Calculated properties

Formula	Space group	Case	Method	Remark	Computed E_gap (HOMO-LUMO) [eV]
tantalum iridium aluminum antimonide (Ta2Ir2AlSb)	No. 43	neutral Sb_i, 24 atoms per supercell	HSE06	-	0.000
ordered NbAs0.25P0.75	No. 7	-	optPBE-vdW	doubtful	0.101
ordered WSe0.5Te1.5	No. 187	neutral V_Se, 48 atoms per supercell	r2SCAN+rVV10	-	0.072
ScAlN2	P2/m	Cd substituting for Al (site 2 of 2), 1 in 6	HSE06	-	0.000
Mo3WS2Se6	No. 6	neutral V_Mo (site 3 of 3), 24 atoms per supercell	r²SCAN	doubtful: the cell, or its vacuum, may be too small for this result	0.129
sodium strontium vanadium fluoride (NaSrVF6)	No. 149	neutral Sr_i, 27 atoms per supercell	HSE06	doubtful: the k-mesh, or the interpolation on it, may be too coarse	0.056
cadmium aluminum bismuth oxide (Cd2AlBiO6)	No. 146	-	HSE06	-	2.326
Al2Ga3BAs6	No. 156	Hg_Al (site 1 of 2), sublattice concentration 1/6	rSCAN	-	0.000
ZnCdSSe	No. 6	neutral Zn_i, 32 atoms per supercell	HSE06	-	0.575
Sn3Ge2Si2	P1	Al substituting for Si (next to 3 Ge and 1 Si), 1 in 8	HSE06	-	0.000
FeSi-type RuSi	No. 198	Te_Ru, sublattice concentration 1/16	r²SCAN	-	0.000
CdPb3S2Se2	No. 166	Ga_Cd, sublattice concentration 1/4	HSE06	-	0.000